Calculated properties

compound & space group & system & functional & remark & result \\
\hline
monoclinic hafnium(IV) oxide & - & tungsten–lanthanum complex (W_{Hf}–La_{Hf}), charge -1, spin 1, about C1 symmetry, nucleus: Hf with 7 O at 1.98 to 2.35 Å, 3.46 Å from the atom with the most spin & PBEsol on HSE06 geometries & hardly checked against measurements for such a metal; the isotropic part lacks core polarization & isotropic hyperfine coupling constant of ¹⁷⁷Hf 5.31 MHz; ¹⁷⁷Hf anisotropic hyperfine parameter b (A∥ = a + 2b) 0.54 MHz \\
reaction Al(CH3)* → Al* + CH3* on Al/Rh-terminated RhAl(110) precovered with 15.8 Al per nm² & - & surface cell area 1.01 nm² & RPBE//rev-vdW-DF2 & the surface itself rearranges & forward barrier Ea,fwd, referenced to the adsorbed reactant 0.91 eV; reverse reaction barrier with respect to separately adsorbed products 0.64 eV \\
β-gallium sesquioxide & - & zirconium–beryllium complex (Zr_{Ga}–Be_{Ga}), charge +1, spin 1/2, on the Ga site with 4 O at a mean 1.84 Å and the Ga site with 6 O at a mean 2.00 Å, about C1 symmetry, nucleus: Zr with 6 O at 2.02 to 2.16 Å, part of the defect, 4.69 Å from the atom with the most spin & PBEsol on HSE06 geometries & the isotropic part lacks core polarization & b(⁹¹Zr) (axial hf coupling, A∥ = a + 2b) -0.06 MHz \\
wurtzite gallium mononitride & P63mc, hexagonal & zinc–cadmium complex (Zn_{Ga}–Cd_{Ga}), total magnetization (μB): 2 for q = 0, 1 for q = -1 & r2SCAN & depends on the cell's size; such barriers missed their lab check, and real ones can be far lower & Marcus hole-capture barrier, q = -1 0.00 eV \\
the gas-phase ligand exchange RuOF4 + TiCl4 → RuOClF3 + TiCl3F & - & - & transition-state theory with Eckart tunneling on CCSD(T)//ωB97X-D3(BJ) & not checked against measurements; its basis overbinds saddles with such heavy atoms, so the barrier is probably too low & decadic logarithm of the reaction rate constant in cm³ per molecule per second at 100 °C in the high-pressure limit -15.6; decadic logarithm of the reaction rate constant in cm³ per molecule per second at 200 °C in the high-pressure limit -15.4; decadic logarithm of the reaction rate constant in cm³ per molecule per second at 300 °C in the high-pressure limit -15.2; decadic logarithm of the reaction rate constant in cm³ per molecule per second at 400 °C in the high-pressure limit -15.0 \\
gaseous SeMe(CF3) & - & name: methyl(trifluoromethyl)selenium & binary-encounter-Bethe (BEB) theory on G0W0 levels//ωB97X-D3(BJ) & not checked against measurements & total electron impact ionisation cross-section at 10 eV 0.0964 Å²; total electron impact ionisation cross-section at 12 eV 0.488 Å²; total electron impact ionisation cross-section at 15 eV 1.33 Å²; total electron impact ionisation cross-section at 20 eV 3.34 Å²; total electron impact ionisation cross-section at 30 eV 6.96 Å²; total electron impact ionisation cross-section at 50 eV 10.4 Å² \\
AlAs (aluminium arsenide) & F-43m, cubic & compressive loading in the [110] direction, uniaxial stress state & HSE06 on r²SCAN geometries & not checked against measurements; a rough estimate, from a coarse k-mesh; in r2SCAN an instability sets in before the peak & compressive σ_ideal (est. at r2SCAN ε_peak) 29.1 GPa \\
the reaction Rh(CH3C(O)CHC(CH2)O)(acac)2* → Rh(acac)2* + CH3C(O)CHC(CH2)O* on Rh(100) & - & acac: acetylacetonate & RPBE//rev-vdW-DF2 & close to its periodic image, so may depend on the cell's size; the barrier may be too low, as DFT didn't follow the whole path & forward barrier Ea,fwd, referenced to the adsorbed reactant 1.12 eV \\
AbA AbA-stacked bilayer of WSSe (Se-W-S from the bottom) over WSSe (S-W-Se from the bottom) & - & compressed along the stacking direction at 4 GPa, stacking written bottom first, anions in caps & LDA & not checked against measurements & H − H(AbA BcB) 197.10 meV per unit cell; vertical distance between the nearest atomic planes of adjacent layers 3.407 Å \\
amorphous In-Ga oxide (In:Ga = 1:5) & - & Ga atom (bonded to 5 O; 2.32 Å from the defect) at an O vacancy holding one H (charge +1; as H on metal; the missing O was bonded to 4 Ga; nearest metals Ga at 1.9 Å, Ga at 2.2 Å, Ga at 2.3 Å, Ga at 2.5 Å and Ga at 3.3 Å) & r2SCAN & not checked against measurements; a learned potential made the glass; without the cell's charged background, about 0.2 eV higher per unit of positive charge; with the core hole its sign may differ & ΔEB(Ga 1s, initial state) with respect to the pristine-film Ga average 0.14 eV; initial-state chemical shift of the Ga 1s XPS binding energy from the same atom's defect-free value 0.19 eV \\
α-cristobalite SiO2(101) surface with a single-silanol density of 4.9 nm⁻² & - & reaction O-GaMe2* + O3 → O-GaMe(OOOMe)* (oxidant's insertion; following O-H* + GaMe3 → O-GaMe2* + CH4; the grafted Ga is bonded to one O and one OH of the surface), 1.63 nm² surface cell & r²SCAN+rVV10 & the saddle covers only a later part of the step; the saddle may be that of another motion & ZPVE correction to the barrier height, referenced to the path's starting point -0.01 eV; ZPE correction to the transition state energy, referenced to the separated reactants -0.06 eV \\
amorphous InGaZnO_x (In/Ga/Zn molar ratio 1/3/6) & - & O atom (bonded to 1 In, 2 Ga and 1 Zn; 3.85 Å from the defect) at interstitial H (charge -1; as a hydroxyl; nearest metals Zn at 2.4 Å, Ga at 2.4 Å, Ga at 2.6 Å, Ga at 2.8 Å and Zn at 3.1 Å) & r2SCAN & not checked against measurements; a learned potential made the glass; metals trap two of the electrons, and in HSE06 such forms are almost never as stable as charge +1; without the cell's charged background, about 0.2 eV higher per unit of positive charge; with the core hole its sign may differ & ΔEB(O 1s, initial state) with respect to the pristine-film O average 0.64 eV; initial-state chemical shift of the O 1s XPS binding energy from the same atom's defect-free value -0.27 eV \\
Zn substituting for Al at the Σ5 (310)[001] symmetric tilt grain boundary in θ-CuAl2 & - & one solute atom per 0.91 nm² & PBEsol & not checked against measurements & solute binding energy at the most stable site relative to a substitutional site in bulk CuAl2, negative if bound -0.24 eV \\
surface of amorphous Al2O3, initially clean, on which O atoms at an areal density of 7.2 nm⁻² have each been replaced with 2 F & - & reaction O(surface) + 2 HF(g) → 2 F(surface) + H2O(g), 1.11 nm² surface cell & HSE06//r²SCAN+rVV10 & not checked against measurements; a rebuilt layer, which a real surface needn't reach; one patch of a glass that a learned potential made; the slab may be too thin & mean ΔE_rxn from 5.4 nm⁻² up to this coverage -1.22 eV \\
diamond (carbon) & - & substitutional gallium atom (Ga_{C}), charge 0, spin 1/2, about C3v symmetry, nucleus: C with 4 C at 1.52 to 1.55 Å, 5.29 Å from the atom with the most spin, mean of 3 alike & HSE06 & - & smallest-magnitude principal component of the carbon-13 HFC tensor 1.73 MHz; principal ¹³C hyperfine coupling constant of intermediate magnitude 1.81 MHz; ¹³C hyperfine principal value Azz (largest in magnitude) 5.47 MHz; core spin-polarisation contribution to the ¹³C Fermi contact term -1.12 MHz \\
tetragonal SrTiO3 & I4/mcm & Tc on Ti's site, charge -1, spin 1, about C2h symmetry, nucleus: O with 1 Ti at 1.87 Å, 1 Tc at 2.01 Å and 2 Sr at 2.70 to 2.71 Å, 2.01 Å from the atom with the most spin, mean of 2 alike & HSE06 & some of the distortion may be the host's own & isotropic hyperfine interaction with the oxygen-17 nucleus 0.03 MHz; uniaxial hyperfine constant b of the oxygen-17 nucleus (A∥ = a + 2b) 2.34 MHz; ¹⁷O CQ -2.03 MHz; quadrupolar asymmetry parameter ηQ 0.16; spin density integrated over the atom's Voronoi cell 0.057 electrons; PAW-sphere p spin population of the atom 0.032 electrons \\